Calculated properties

formula, space group, method, remark, bulk modulus [GPa]
AgCu, Cmmm, EAM (force field), -, 126
LaPdSi, P63/mmc, DFT-PBEsol, -, 99
IrCo4Ni2, R3m, MACE-MPA-0 (machine-learned potential), -, 221
BaLaCuS3, P21/m, MACE-MPA-0 (machine-learned potential), -, 47
V4Mo2MnFe, Pmm2, DFT-PBEsol, -, 248
InGa6PN3Sb3, Cm, PET-OMat-S (machine-learned potential), -, 69
Sr2PdGe2, C2/m, DFT-PBEsol, -, 49
ordered NaSe0.25S0.75, P3m1, SevenNet-0 (machine-learned potential), -, 21
TiNbGe2Si2, C2, MACE-MPA-0 (machine-learned potential), -, 173
Hf3SiO8, Immm, SevenNet-l3i5 (machine-learned potential), -, 210
ordered Ta3W0.5Mo0.5, I4/mmm, DFT-PBEsol, -, 227
Zr3Ni4Ge4, Immm, MACE-MPA-0 (machine-learned potential), -, 159
Zn4S3Te, I-42m, Stillinger-Weber (force field), -, 85
ScRu2Ga2, P4/mbm, MACE-MPA-0 (machine-learned potential), doubtful: the cell is unstable against strain in DFT, 166
BeCdSn4Zn2Te8, P-1, PET-OMAD-S (machine-learned potential), -, 51
Fe4PdPtB4, P4/m, DFT-r2SCAN, -, 214